First-principles data

| formula | space group | case | theory | substitution energy [eV] |
|---|---|---|---|---|
| Hf2Mn | Fd-3m | Co-on-Mn substitution (Co_Mn), substitution level 1/8 | PBEsol | -0.5 |
| ordered Cd0.5Zn0.5O | P3m1 | Ag-on-Cd substitution (Ag_Cd), substitution level 1/9 | PBEsol | 2.7 |
| TiO2 | Fd-3m | Ge-on-Ti substitution (Ge_Ti), substitution level 1/8 | PBE | 4.3 |
| ThAl2 | Fd-3m | Zn substituting for Al, 1 in 16 | r2SCAN+rVV10 | 0.3 |